At the DFT (r2SCAN) level, O at a vacancy trap on the Ti sublattice of TiAlN2 (I41/amd, #141) (O next to 1 N and 1 Al, one Al atom moved from its own site to a site of Ti, host N displaced off the lattice sites) shows a minimum O-N distance of 1.42 Å, a minimum O-Al distance of 1.84 Å, an off-center displacement of O from the vacancy at the nearest ideal N site of 0.89 Å and an off-centre distance of O from the nearest Al vacancy site of 1.5 Å.